{"formula": "MgV2O5", "sg": "Cmcm", "xc": "r2SCAN+U", "energy of a vacancy of O in a face [eV]": 3.55}
{"formula": "Mg7NiO8", "sg": "P4/mmm", "xc": "r2SCAN+U", "energy of a vacancy of O in a face [eV]": 6.23}
{"formula": "Sc2V3O8", "sg": "P-1", "xc": "r2SCAN+U", "energy of a vacancy of O in a face [eV]": 4.78}
{"formula": "wolframite-type MgWO4", "case": "element: O", "xc": "r2SCAN+U", "energy of a vacancy of O in a face [eV]": 5.39}